According to r2SCAN, AuPdCs2I5 (P4/mmm, No. 123) has a modulus of elasticity in shear of 7 GPa and a Young's modulus of 18 GPa.

According to r2SCAN, Rb8Cs6Si4Te3F24 (R-3m, No. 166) has a modulus of elasticity in shear of 6 GPa and a Young's modulus of 15 GPa.